Simulation summary

Crystal	System	Theory	Remark	Result
Al(110) + 6.7 S/nm² (adsorbed on the bare surface)	0.90 nm² surface cell	r2SCAN+rVV10	a rebuilt layer, which a real surface needn't reach	mean Bader charge before modification of surface Al bonded to 1 S of the added atoms -0.02 e; mean Bader charge of surface Al bonded to 1 added S, after modification 0.48 e; avg. Al-Al back bond length, surface before modification, intact bonds, surface Al with 1 added S 2.803 Å; mean d(Al–Al) of intact back bonds, post-modification, surface Al with 1 added S 2.862 Å
initially bare GaN(101̄0) surface at HF coverage of 9.1 nm⁻²	0.99 nm² surface cell	r2SCAN+rVV10	a rebuilt layer, which a real surface needn't reach	mean Bader charge before modification of surface N bonded to 1 H of the added atoms -1.59 e; mean Bader charge of surface N bonded to 1 added H, after modification -1.51 e; starting mean length of the surviving N–Ga back bonds at surface N to which 1 added H will be bonded 1.858 Å; final mean length of surviving N–Ga back bonds at surface N coordinated by 1 added H 1.929 Å
Cl-adsorbed NiAl(110) (θ = 4.3 Cl/nm², initially adsorbate-free surface)	0.92 nm² surface cell	r2SCAN+rVV10	-	mean Bader charge before modification of surface Ni bonded to 1 Cl of the added atoms -1.81 e; mean Bader charge of surface Ni bonded to 1 added Cl, after modification -1.48 e; starting mean length of the surviving Ni–Al back bonds at surface Ni to which 1 added Cl will be bonded 2.448 Å; final mean length of surviving Ni–Al back bonds at surface Ni coordinated by 1 added Cl 2.466 Å
H-terminated Si(111) (one H per top Si atom) with 1.7 H per nm² additionally adsorbed	1.15 nm² surface cell	r2SCAN+rVV10	a rebuilt layer, which a real surface needn't reach	mean Bader charge before modification of surface Si bonded to 1 H of the added atoms -0.01 e; mean Bader charge of surface Si bonded to 1 added H, after modification 0.64 e; avg. Si-Si back bond length, surface before modification, intact bonds, surface Si with 1 added H 2.350 Å; mean d(Si–Si) of intact back bonds, post-modification, surface Si with 1 added H 2.362 Å
restructured amorphous InGaZnO₄ bearing OH groups, of which 6.9 per nm² have been replaced with fluorine	1.16 nm² surface cell	r2SCAN+rVV10	one patch of a glass that a learned potential made	mean Bader charge before modification of surface Ga bonded to 1 F of the added atoms 1.95 e; mean Bader charge of surface Ga bonded to 1 added F, after modification 1.99 e; starting mean length of the surviving Ga–O back bonds at surface Ga to which 1 added F will be bonded 1.865 Å; final mean length of surviving Ga–O back bonds at surface Ga coordinated by 1 added F 1.855 Å
initially bare AlN(10-10), after adsorbing 8.6 Cl per nm²	0.93 nm² cell	r2SCAN+rVV10	a rebuilt layer, which a real surface needn't reach	mean Bader charge before modification of surface Al bonded to 1 Cl of the added atoms 2.45 e; mean Bader charge of surface Al bonded to 1 added Cl, after modification 2.49 e; starting mean length of the surviving Al–N back bonds at surface Al to which 1 added Cl will be bonded 1.837 Å; final mean length of surviving Al–N back bonds at surface Al coordinated by 1 added Cl 1.892 Å
initially clean amorphous Al₂O₃ after adsorption of 9.9 HCl/nm²	1.11 nm² surface cell	r2SCAN+rVV10	a rebuilt layer, which a real surface needn't reach; one patch of a glass that a learned potential made	mean Bader charge before modification of surface O bonded to 1 H of the added atoms -1.71 e; mean Bader charge of surface O bonded to 1 added H, after modification -1.51 e; starting mean length of the surviving O–Al back bonds at surface O to which 1 added H will be bonded 1.788 Å; final mean length of surviving O–Al back bonds at surface O coordinated by 1 added H 1.820 Å
Cu(110) + 11.2 Cl/nm² (adsorbed on the bare surface)	0.72 nm² surface cell	r2SCAN+rVV10	a rebuilt layer, which a real surface needn't reach	mean Bader charge on the unmodified surface, lifted Cu bonded to 3 added Cl 0.00 e; average Bader charge after modification on lifted surface Cu bonded to 3 added Cl 0.62 e; avg. d(Cu–Cu) of intact backbonds before modification (lifted surface Cu bound to 3 added Cl) 2.518 Å; bond length d_avg after modification (unbroken backbonds to Cu neighbors, lifted surface Cu coordinated to 3 added Cl) 2.615 Å
reconstructed fluorinated rutile TiO₂(110) surface with terminal and bridging F, after adsorption of 7.0 HF/nm²	1.15 nm² surface cell	r2SCAN+rVV10	a rebuilt layer, which a real surface needn't reach; sensitive to the slab's thickness	mean Bader charge before modification of surface Ti bonded to 1 F of the added atoms 2.39 e; mean Bader charge of surface Ti bonded to 1 added F, after modification 2.41 e; pre-modification mean length of intact back-bonds to F and O at surface Ti sites that receive 1 added F 1.987 Å; average length of intact back bonds to F and O after modification, for surface Ti bonded to 1 added F 1.932 Å
initially clean amorphous HfO₂ after adsorption of 2.5 HF/nm²	1.20 nm² surface cell	r2SCAN+rVV10	a rebuilt layer, which a real surface needn't reach; one patch of a glass that a learned potential made	mean Bader charge before modification of surface Hf bonded to 1 F of the added atoms 2.66 e; mean Bader charge of surface Hf bonded to 1 added F, after modification 2.74 e; starting mean length of the surviving Hf–O back bonds at surface Hf to which 1 added F will be bonded 2.061 Å; final mean length of surviving Hf–O back bonds at surface Hf coordinated by 1 added F 2.149 Å
initially adsorbate-free monoclinic ZrO₂(1̄11) after uptake of 0.8 HCl per nm²	1.33 nm² surface cell	r2SCAN+rVV10	-	mean Bader charge before modification of surface O bonded to 1 H of the added atoms -1.22 e; mean Bader charge of surface O bonded to 1 added H, after modification -1.29 e; starting mean length of the surviving O–Zr back bonds at surface O to which 1 added H will be bonded 1.979 Å; final mean length of surviving O–Zr back bonds at surface O coordinated by 1 added H 2.179 Å
hydroxylated wurtzite ZnO(0001), with 5.6 bridging OH per nm², after replacing 5.5 OH per nm² by Cl	1.08 nm² cell	r2SCAN+rVV10	the polar slab has an unscreened field	mean Bader charge before modification of surface Zn bonded to 1 Cl of the added atoms 1.31 e; mean Bader charge of surface Zn bonded to 1 added Cl, after modification 1.27 e; starting mean length of the surviving Zn–O back bonds at surface Zn to which 1 added Cl will be bonded 1.982 Å; final mean length of surviving Zn–O back bonds at surface Zn coordinated by 1 added Cl 1.971 Å
Si0.5Ge0.5(100), with OH on each dimer's Si and H on its Ge, on alternate sides of the row, after replacing 2.4 OH per nm² by F	1.23 nm² surface cell	r2SCAN+rVV10	one random arrangement of the alloy	mean Bader charge before modification of surface Si bonded to 1 F of the added atoms 1.08 e; mean Bader charge of surface Si bonded to 1 added F, after modification 1.02 e; average intact back-bond distance to Ge and Si prior to modification, for surface Si subsequently coordinated by 1 added F 2.405 Å; bond distance averaged over the intact back bonds from surface Si carrying 1 added F to its Ge and Si neighbors, after modification 2.400 Å
O-adsorbed RuAl(110) (θ = 8.0 O/nm², initially adsorbate-free surface)	1.00 nm² surface cell	r2SCAN+rVV10	a rebuilt layer, which a real surface needn't reach; r2SCAN+rVV10's magnetism here may be an artefact	mean Bader charge before modification of surface Al bonded to 2 O of the added atoms 1.72 e; mean Bader charge of surface Al bonded to 2 added O, after modification 2.10 e; starting mean length of the surviving Al–Ru back bonds at surface Al to which 2 added O will be bonded 2.571 Å; final mean length of surviving Al–Ru back bonds at surface Al coordinated by 2 added O 2.666 Å
a rearranged form of amorphous SiO2 with OH, after adsorbing 1.4 HF per nm²	1.45 nm² cell	r2SCAN+rVV10	a rebuilt layer, which a real surface needn't reach; one patch of a glass that a learned potential made	mean Bader charge before modification of surface O bonded to 1 H of the added atoms -1.57 e; mean Bader charge of surface O bonded to 1 added H, after modification -1.34 e; starting mean length of the surviving O–Si back bonds at surface O to which 1 added H will be bonded 1.625 Å; final mean length of surviving O–Si back bonds at surface O coordinated by 1 added H 1.608 Å
hydroxylated bixbyite Y₂O₃(111) (3.1 bridging OH/nm²) after adsorption of 2.1 HF/nm²	1.94 nm² surface cell	r2SCAN+rVV10	-	mean Bader charge before modification of surface Y bonded to 1 F of the added atoms 2.21 e; mean Bader charge of surface Y bonded to 1 added F, after modification 2.24 e; starting mean length of the surviving Y–O back bonds at surface Y to which 1 added F will be bonded 2.303 Å; final mean length of surviving Y–O back bonds at surface Y coordinated by 1 added F 2.341 Å